Calculated properties

At the r2SCAN level, trigonal Mg14N3Sc2 in P-3m1, trigonal shows a volume of 19 Å³ per atom. At the r2SCAN+U level, LiYVWO6 in P21 shows a volume of 11 Å³ per atom. According to revTPSS, rhombohedral CrFe2Ge2Mn2V in R3m, rhombohedral has a volume of 11 Å³ per atom. At the r2SCAN+rVV10 level, monoclinic (NO)F·3HF in Cc, monoclinic shows a volume of 10 Å³ per atom. According to r2SCAN+rVV10, rhombohedral CaN4Sn2Sr in R-3m, rhombohedral has a volume of 14 Å³ per atom. According to r2SCAN, tetragonal O5Sr2Ti2 in P4/mmm, tetragonal has a volume of 13 Å³ per atom. According to r2SCAN+rVV10, tetragonal AlInSb2 in I-42d, tetragonal has a volume of 32 Å³ per atom. At the r2SCAN+rVV10 level, cubic Ba6PdSr2 in Fm-3m, cubic shows a volume of 57 Å³ per atom. At the r2SCAN+rVV10 level, rhombohedral Ge3Se4Sn in R3m, rhombohedral shows a volume of 24 Å³ per atom. According to r2SCAN, cubic Ge4Mg3Pt3 in Im-3m, cubic has a volume of 18 Å³ per atom. According to r2SCAN, Cs4Hg3ZnIn2Ga2Te12 in C2/c has a volume of 40 Å³ per atom. According to r2SCAN, rhombohedral MgTe3Zr2 in R-3m, rhombohedral has a volume of 25 Å³ per atom.